PET-OMat-S (machine-learned potential) predicts that GaB5N5P (P3m1, trigonal) (biaxially strained by +1.2% in the (0001) plane) has an elastic strain energy of 3.692 meV atom⁻¹ and an average in-plane normal stress (+ tensile, − compressive) of 6.169 GPa.

PBE predicts that GeSi2O6 (C222) (-1.5% biaxial strain in the (001) plane) has an elastic strain energy of 2.673 meV atom⁻¹ and an average in-plane normal stress (+ tensile, − compressive) of -1.747 GPa.

MACE-MPA-0 (machine-learned potential) gives MnFeNi2 (Pmmm) (-1.5% biaxial strain in the (010) plane) an elastic strain energy of 3.689 meV atom⁻¹ and an average in-plane normal stress (+ tensile, − compressive) of -3.523 GPa.

r2SCAN predicts that zirconium silicon sulfide (ZrSiS) (P4/nmm, tetragonal) (+1.6% axial strain in the [100] direction) has an elastic strain energy of 3.054 meV atom⁻¹ and a uniaxial stress σ (positive in tension) of 3.595 GPa.